First-principles data

a Ge dangling bond (backed by two Ge and one O) near the interface of GeO2 on Ge(001), 0.9 Å into the Ge from interface 1, total charge 0, reaction: Ge• + NH3 → Ge-NH2 + H / HSE06 (remark: one path at one site in one model; the dangling bond's spin starts on another atom; the bonds that change differ from those named; the released atom ends up bonded, not free; not checked against measurements) / energy of the initial state relative to the neutral dangling bond alone and NH3 in the gas -0.57 eV / energy of the transition state relative to the neutral dangling bond alone and NH3 in the gas 1.22 eV / energy of the final state relative to the neutral dangling bond alone and NH3 in the gas 0.96 eV